Computed values

| compound | space group | case | method | E<sub>form</sub> [eV/atom] | lab value |
|---|---|---|---|---|---|
| YScIn | P6<sub>3</sub>/mmc, No. 194 | - | r2SCAN+rVV10 | -0.49 | - |
| Ag7Al2 | P-3m1 | - | DFT (r2SCAN) | -0.01 | - |
| Ba8HfGe7O24 | P1 | no spin | hybrid DFT (HSE06) | -2.46 | - |
| Pt<sub>2</sub>Ga<sub>3</sub> | P-3m1, No. 164 | - | DFT (r2SCAN) | -0.64 | - |
| Pb<sub>7</sub>Ti<sub>8</sub>GeO<sub>32</sub> | Fmm2, No. 42 | - | hybrid DFT (HSE06) | -1.95 | - |
| KPd<sub>4</sub>Sn<sub>2</sub> | I4/mcm, No. 140 | - | DFT (r2SCAN) | -0.46 | - |
| brannerite-type cadmium metavanadate | C2/m, No. 12 | - | r2SCAN+rVV10 | -2.34 | - |
| Ag<sub>2</sub>GaAlTe<sub>4</sub> | I-4, No. 82 | - | r2SCAN+rVV10 | -0.35 | - |
| CsBO<sub>2</sub> (cesium metaborate) | R-3c, No. 167 | - | DFT (r2SCAN) | -2.43 | formation enthalpy = -972 kJ/mol (298 K) |
| Sr8Pd23PtO32 | I-4m2 | - | DFT (r2SCAN) | -1.31 | - |
| Tb<sub>2</sub>In<sub>3</sub>Pb<sub>3</sub> | Pmmm, No. 47 | - | r2SCAN+rVV10 | -0.48 | - |
| Na2CoGeO4 | Pmn21 | - | r2SCAN+U | -1.81 | - |